Computed values

Formula & Space group & Case & Functional & Remark & Result \\
\hline
tetragonal HfO$_{2}$ & - & boron substituting for hafnium (B$_{Hf}$) & HSE06 & the host's gap may be too narrow; not checked against measurements & (+3/+2) thermodynamic transition level above the valence band edge 1.48 eV; (+3/+2) thermodynamic transition level below the conduction band edge 4.83 eV \\
InGaZnO$_{4}$ & P2/m & interstitial gallium (Ga$_{i}$), ordered-cation model, ground-state structure for each q & r²SCAN & the same atoms are lower as another defect; one charge would lose its carrier to a band; not checked against measurements & (+3/+1) thermodynamic transition level above the valence band edge 1.86 eV; pressure dependence of the (+3/+1) level above E$_{V}$, d(E$_{T}$ − E$_{V}$)/dP 5 meV/GPa; pressure coefficient of E$_{C}$ − ε(+3/+1) 15 meV/GPa \\
zincite (ZnO) & - & oxygen vacancy (V$_{O}$), spin state with total moment 0 μB for defect charge +2 and 1 μB for defect charge +1 & DD-r2SCAN & one charge is never the lowest (negative U) & (+2/+1) thermodynamic transition level above the valence band edge 2.40 eV; (+2/+1) thermodynamic transition level below the conduction band edge 0.95 eV \\
Ti on W's site beside O on Se's site in free-standing monolayer 2H-WSe2 & - & - & rev-vdW-DF2 & such values missed their lab check & (0/-1) thermodynamic transition level above the valence band edge 0.56 eV; (0/-1) thermodynamic transition level below the conduction band edge 1.03 eV; absolute (0/-1) transition level (vacuum level = 0) -4.75 eV; (-1/-2) thermodynamic transition level above the valence band edge 1.51 eV; (-1/-2) thermodynamic transition level below the conduction band edge 0.09 eV; absolute (-1/-2) transition level (vacuum level = 0) -3.80 eV \\
4H-SiC & P63mc & interstitial Mo, net spin 1 μB at charge +1 and 0 μB at charge 0 & r²SCAN & this method missed its lab check & (+1/0) thermodynamic transition level above the valence band edge 1.51 eV; (+1/0) thermodynamic transition level below the conduction band edge 1.10 eV \\
free-standing monolayer 2H-MoS$_{2}$ with F replacing S next to a vacancy of S in the opposite S plane & - & - & r2SCAN+rVV10 with spin–orbit coupling & such values missed their lab check & (+1/0) thermodynamic transition level above the valence band edge 0.57 eV; (+1/0) thermodynamic transition level below the conduction band edge 1.16 eV; absolute (+1/0) transition level (vacuum level = 0) -5.55 eV; (0/-1) thermodynamic transition level above the valence band edge 1.64 eV; (0/-1) thermodynamic transition level below the conduction band edge 0.09 eV; absolute (0/-1) transition level (vacuum level = 0) -4.48 eV \\
diamond cubic Si & Fd$\bar{3}$m & yttrium substitutional (Y$_{Si}$), spin state with total moment 0 μB for defect charge +1 and 1 μB for defect charge 0 & r²SCAN & this method missed its lab check & (+1/0) thermodynamic transition level above the valence band edge 0.14 eV; (+1/0) thermodynamic transition level below the conduction band edge 0.64 eV \\
α-Si$_{3}$N$_{4}$ & P31c & bismuth substituting for silicon (Bi$_{Si}$), 6c Wyckoff site, 4 N neighbors, mean distance 1.74 Å & DD-RSH-CAM & spin-orbit coupling matters here, and is left out; this method missed its lab check & (+1/-1) thermodynamic transition level above the valence band edge 2.94 eV; (+1/-1) thermodynamic transition level below the conduction band edge 4.31 eV; (-1/-3) thermodynamic transition level above the valence band edge 6.08 eV; (-1/-3) thermodynamic transition level below the conduction band edge 1.17 eV \\
orthorhombic Ta$_{3}$N$_{5}$ & - & carbon substituting for tantalum (C$_{Ta}$), Wyckoff position 8f, coordinated by 6 N at 2.09 Å on average & r2SCAN with HSE06 band edges & this method missed its lab check & (+3/-1) thermodynamic transition level above the valence band edge 0.86 eV; (+3/-1) thermodynamic transition level below the conduction band edge 1.41 eV \\
ordered Hf$_{0.5}$Zr$_{0.5}$O$_{2}$ & Pc & fluorine–vacancy defect pair (F$_{O}$–V$_{O}$), ordered alloy, ground-state structure in each charge state & HSE06 & not checked against measurements & (+1/0) thermodynamic transition level above the valence band edge 4.95 eV; pressure dependence of the (+1/0) level above E$_{V}$, d(E$_{T}$ − E$_{V}$)/dP 8 meV/GPa; pressure coefficient of E$_{C}$ − ε(+1/0) 3 meV/GPa \\
w-AlN & - & sodium substituting for aluminum (Na$_{Al}$), lowest-energy configuration for each charge state & DD-r2SCAN & not checked against measurements & (-1/-2) thermodynamic transition level above the valence band edge 2.40 eV; pressure dependence of the (-1/-2) level above E$_{V}$, d(E$_{T}$ − E$_{V}$)/dP 3 meV/GPa; pressure coefficient of E$_{C}$ − ε(-1/-2) 41 meV/GPa \\
hexagonal MoTe$_{2}$ & - & arsenic substituting for tellurium (As$_{Te}$) & r2SCAN+rVV10 with HSE06 band edges & may be too deep; only probably shallow; this method missed its lab check & (0/-1) thermodynamic transition level above the valence band edge 0.13 eV; (0/-1) thermodynamic transition level below the conduction band edge 1.06 eV \\
ZrO$_{2}$ & P4$_{2}$/nmc & silicon in an interstitial position (Si$_{i}$) & DD-RSH-CAM & a lower state may be missing; the guest may have taken a host atom's site; this method missed its lab check & (+4/0) thermodynamic transition level above the valence band edge 5.43 eV; (+4/0) thermodynamic transition level below the conduction band edge 1.24 eV \\
excess Al atom in non-crystalline MgSiO$_{3}$ & - & lowest-energy site per supercell, averaged over supercells & r2SCAN+rVV10 on r2SCAN geometries & not checked against measurements; a learned potential made the glass; a charge between them is left out, as it didn't stay on the guest & (+3/+1) thermodynamic transition level above the valence band edge 2.93 eV \\
S on Pt's site in free-standing monolayer 1T-PtS2 & - & - & dielectric-dependent range-separated hybrid r2SCAN & such values missed their lab check & (+2/+1) thermodynamic transition level above the valence band edge -0.13 eV; (+2/+1) thermodynamic transition level below the conduction band edge 3.29 eV; absolute (+2/+1) transition level (vacuum level = 0) -7.39 eV; (+1/0) thermodynamic transition level above the valence band edge 1.09 eV; (+1/0) thermodynamic transition level below the conduction band edge 2.07 eV; absolute (+1/0) transition level (vacuum level = 0) -6.17 eV \\
yttrium adatom on free-standing monolayer hexagonal BN & - & - & HSE06 & the electrons may not be bound; such values missed their lab check & (0/-1) thermodynamic transition level above the valence band edge 5.34 eV; absolute (0/-1) transition level (vacuum level = 0) -1.23 eV \\
an adatom of Ge on free-standing monolayer GeS (puckered) & - & - & r2SCAN+rVV10 & an unsure charge correction; such values missed their lab check & (0/-1) thermodynamic transition level above the valence band edge 1.89 eV; (0/-1) thermodynamic transition level below the conduction band edge 0.10 eV; absolute (0/-1) transition level (vacuum level = 0) -3.45 eV; (-1/-2) thermodynamic transition level above the valence band edge 2.30 eV; (-1/-2) thermodynamic transition level below the conduction band edge -0.32 eV; absolute (-1/-2) transition level (vacuum level = 0) -3.04 eV \\
Fe on Hf's site in free-standing monolayer 1T-HfS2 & - & - & HSE06 & such values missed their lab check & (+1/0) thermodynamic transition level above the valence band edge 0.16 eV; (+1/0) thermodynamic transition level below the conduction band edge 2.02 eV; absolute (+1/0) transition level (vacuum level = 0) -6.90 eV; (0/-1) thermodynamic transition level above the valence band edge 0.50 eV; (0/-1) thermodynamic transition level below the conduction band edge 1.68 eV; absolute (0/-1) transition level (vacuum level = 0) -6.56 eV \\
I on Se's site in free-standing monolayer 2H-MoSe2 & - & - & rev-vdW-DF2 & such values missed their lab check & (+1/0) thermodynamic transition level above the valence band edge 0.94 eV; (+1/0) thermodynamic transition level below the conduction band edge 0.55 eV; absolute (+1/0) transition level (vacuum level = 0) -4.59 eV; (0/-1) thermodynamic transition level above the valence band edge 1.66 eV; (0/-1) thermodynamic transition level below the conduction band edge -0.17 eV; absolute (0/-1) transition level (vacuum level = 0) -3.87 eV \\
beta-Ga2O3 & C2/m & W on Ga's site, on the Ga site with 6 O neighbours at a mean 2.00 Å, net spin 0 μB at charge +3 and 1 μB at charge +2 & HISS & this method missed its lab check & (+3/+2) thermodynamic transition level above the valence band edge 2.38 eV; (+3/+2) thermodynamic transition level below the conduction band edge 3.01 eV \\
sinoite (Si$_{2}$ON$_{2}$) & - & scandium substituting for silicon (Sc$_{Si}$) & r2SCAN with HSE06 band edges + a polaron self-interaction correction & less sure for a partly filled d or f shell; the host's gap may be too narrow; this method missed its lab check & (0/-1) thermodynamic transition level above the valence band edge 1.39 eV; (0/-1) thermodynamic transition level below the conduction band edge 5.23 eV \\
cubic Y2O3 & Ia-3 & P on O's site & G0W0@r2SCAN + r2SCAN relaxation energies & the host's gap may be too narrow; not converged with the cell's size; not checked against measurements & (+1/-1) thermodynamic transition level above the valence band edge 3.74 eV \\
zinc-blende Ge$_{0.5}$Si$_{0.5}$ & F$\bar{4}$3m & lithium substituting for silicon (Li$_{Si}$) & DD-RSH-CAM & - & (0/-1) thermodynamic transition level above the valence band edge 0.38 eV; (0/-1) thermodynamic transition level below the conduction band edge 0.63 eV; (-1/-2) thermodynamic transition level above the valence band edge 0.65 eV; (-1/-2) thermodynamic transition level below the conduction band edge 0.36 eV \\
α-GaN & - & germanium–hydrogen defect pair (Ge$_{Ga}$–H$_{i}$), lowest-energy configuration for each charge state & DD-r2SCAN & the pair may not be bound; not checked against measurements & (+2/0) thermodynamic transition level above the valence band edge 2.45 eV; pressure dependence of the (+2/0) level above E$_{V}$, d(E$_{T}$ − E$_{V}$)/dP -15 meV/GPa; pressure coefficient of E$_{C}$ − ε(+2/0) 52 meV/GPa \\